tetragonal La2Cu4InSn3 [P-4m2] was studied in r2SCAN, where its 5s orbital population per In atom (occupied states) equals 1.2, its indium 5s band centre (filled states only, Fermi level at zero) equals -5.76 eV, its 5p orbital population per In atom (occupied states) equals 2.3, its indium 5p band centre (filled states only, Fermi level at zero) equals -3.00 eV, its 5s orbital population per Sn atom (occupied states) equals 1.4 and its tin 5s band centre (filled states only, Fermi level at zero) equals -7.68 eV.

Within r2SCAN, cubic Sn6SiO8 [F-43m] is found to have a m*_DOS (electrons) of 1.2 m_0, an effective conduction band density of states (300 K) of 3.4e+19 cm⁻³, an energy separation to the next conduction band of 1.19 eV, a mh* of 1.5 m_0, a hole DOS mass mdh of 5.7 m_0 and an effective density of states at the valence band edge at 300 K of 3.4e+20 cm⁻³.

rhombohedral Na6TlF12 [R-3] was studied in r2SCAN, where its electron mass m* in the basal (ab) plane equals 3.8 m_0 and its electron effective mass along the c axis equals 3.3 m_0.

triclinic C10H16Cl2N4O3 [P-1] was studied in r²SCAN+rVV10, where its effective mass mn* for electrons 8° away from [1−1−1] equals 5.7 m_0 and its me* at 18° from the (100) plane normal equals 18 m_0.

monoclinic Rb6SeI2Cl2 [C2/m] was studied in r²SCAN+rVV10, where its calculated energy gap equals 1.96 eV.

Within r2SCAN, tetragonal Ca8AgN4 [I4/m] is found to have an average Bader charge of Ag of -1.89 e, an average Bader charge of Ca of 1.31 e and an average Bader charge of N of -2.10 e.

Sr2MgAu2Zn [Ibam] was studied in r2SCAN, where its ρλ along the worst axis equals 31.7 ×10⁻¹⁶ Ω m².

Na2GaCrO4 [P2/m] was studied in r²SCAN+U, where its average Bader charge of Na equals 0.86 e, its average Bader charge of Ga equals 1.94 e, its average Bader charge of Cr equals 1.83 e and its average Bader charge of O equals -1.37 e.

Pb(BF4)2 [C2/m] was studied in HSE06, where its calculated direct gap Eg^dir equals 7.98 eV, its calculated electronic band gap Eg with SOC included equals 6.85 eV and its calculated Eg^dir (with SOC) equals 7.20 eV.

Within r2SCAN, tetragonal Ti3Ni12Sn [P4/mmm] is found to have a 5p orbital population per Sn atom (occupied states) of 3.0 and a tin 5p band centre (filled states only, Fermi level at zero) of -4.85 eV.

tetragonal LaAu2Sn2 [P4/nmm] was studied in r2SCAN, where its density equals 10.4 g/cm³.

hexagonal GdPtSn [P-62m] was studied in r2SCAN, where its Drude plasma energy ħΩ_p equals 2.57 eV, its root-mean-square Fermi velocity equals 4.36 ×10⁵ m/s, its ρλ equals 34.6 ×10⁻¹⁶ Ω m², its lowest Drude plasma frequency equals 1.97 eV, its maximum plasma frequency equals 3.47 eV and its product of resistivity and electron mean free path along the most favourable axis equals 18.7 ×10⁻¹⁶ Ω m².

Na2BaVSe4 [I-42m] was studied in r²SCAN+rVV10, where its formation energy per atom equals -1.36 eV per atom.

Within HSE06, triclinic C18H16FNO2S2 [P-1] is found to have a calculated energy gap of 4.16 eV.

orthorhombic Y3ScSb2 [Immm] was studied in r²SCAN+rVV10, where its spectral reflectance R(λ) at 450 nm equals 39 %, its spectral reflectance R(λ) at 550 nm equals 33 %, its spectral reflectance R(λ) at 633 nm equals 34 % and its spectral reflectance R(λ) at 650 nm equals 34 %.

monoclinic Mg8ZnGa2 [C2/m] was studied in r2SCAN, where its ε2^inter(3 eV) equals 8.5 and its ε2^inter(5 eV) equals 1.4.

Within r2SCAN, tetragonal Mn4Ni15In [P4/mmm] is found to have a ρλ along the worst axis of 16.2 ×10⁻¹⁶ Ω m² and a current spin polarisation P of 52 %.

Within r²SCAN+rVV10, tetragonal RbBa2BiO [P4/mmm] is found to have an average Bader charge of Rb of 0.69 e, an average Bader charge of Ba of 1.32 e, an average Bader charge of Bi of -1.86 e and an average Bader charge of O of -1.48 e.

Within r2SCAN, orthorhombic Nb14PdPt [Cmmm] is found to have an ε1 at 633 nm of -12 and an imaginary part of the relative permittivity at 633 nm of 26.

Within r2SCAN, orthorhombic Mg2AlTaN4 [Pmn21] is found to have a me* of 1.10 m_0.

trigonal Na2BaNiH8 [P-3m1] was studied in r²SCAN shifted to the HSE06 gap, where its n∞ equals 1.86, its electronic contribution to the dielectric constant equals 3.46, its n(589 nm) equals 1.94, its optical anisotropy Δn in the long-wavelength limit equals 0.010, its birefringence at a wavelength of 589 nm equals 0.025 and its direct absorption edge (α = 1 μm⁻¹) equals 2.74 eV.

AlCrF5 [Immm] was studied in r²SCAN+U, where its TC equals 2.6 K, its mean-field transition temperature TMF equals 5.1 K, its ΘCW equals 5.1 K, its spin-wave bandwidth equals 1.2 meV, its quadratic spin-wave dispersion coefficient equals 0.99 meV Å² and its exchange stiffness A equals 0.02 pJ/m. In the lab, AlCrF5 (phase not stated) shows a Curie-Weiss temperature of -3 K (magnetic susceptibility).

Within r2SCAN, monoclinic Li4AgCl6 [Cc] is found to have a nearest-neighbour bond length d(Li–Cl) of 2.28 Å and a nearest-neighbour bond length d(Ag–Cl) of 2.43 Å.

Within r2SCAN, Ba2Cu2O3 [C2/m] is found to have a shear modulus of 17.9 GPa, a Young's modulus E of 48.3 GPa, a Poisson's ratio of 0.35, a density of 5.05 g/cm³, a B of 48.5 GPa and a universal anisotropy of 2.0.